HSE06 ΔSCF on r2SCAN+rVV10 geometries gives a C atom (in C5H5Mg; bonded to H, 2 C and Mg; one of 3 alike) of the adsorbed product of the step N-H* + MgCp2 → N-Mg(C5H5)* + CpH on AlN(10-10) slab with each top Al terminated by a single NH2 and each top N by a single H (coverage 1.08 per nm²) (remark: its lab check passed, but had no case like this; the product may have lower forms) a C 1s core-level binding energy (CLBE, from the surface's pre-adsorption vacuum level, aligned to one measured peak) of 288.57 eV.
r2SCAN+rVV10 gives wurtzite-type GaN with beryllium substituted on 4.17% and tin on 4.17% of the cation sites (stress-free, one quasi-random Ga44Be2Sn2N48 cell, uniform polarization reversal through the layered hexagonal structure) a volume per cation at the transition state of 22.32 Å^3, a c/a ratio at the saddle point of 1.445 and a calculated E_gap (at the transition state) of 1.73 eV.
DFT (r2SCAN) predicts that an O atom (bonded to 1 Ga and 2 Zn; 3.75 Å from the defect) at interstitial H (charge -1; as a hydroxyl; nearest metals Zn at 2.5 Å, Ga at 2.6 Å, Ga at 2.6 Å, Zn at 2.7 Å and Zn at 2.9 Å) in amorphous Ga-Zn oxide (Ga:Zn = 1:1) (remark: not checked against measurements; a learned potential made the glass; metals trap two of the electrons; without the cell's charged background, about 0.2 eV higher per unit of positive charge; with the core hole its sign may differ) has an initial-state O 1s binding energy relative to the average for oxygen in the defect-free film of -0.31 eV and an initial-state ΔBE(O 1s) vs. the same atom without the defect of 0.02 eV.
rev-vdW-DF2 predicts that an ordered monolayer of the amine C12H27N (R-NH2 → RNH2*, R = dodecyl) on adsorbate-free Ti(0001) surface (3.85 molecules per nm², 2 per cell) (remark: not checked against measurements; r2SCAN+rVV10's magnetism here may be an artefact; without spin, though the layer may be magnetic) has a ΔE_rxn per molecule (vs uncoated surface + gas, negative if favourable) of -2.07 eV and a reaction energy per unit area relative to the uncoated surface and gas-phase molecules (negative = favorable) of -8.0 eV/nm².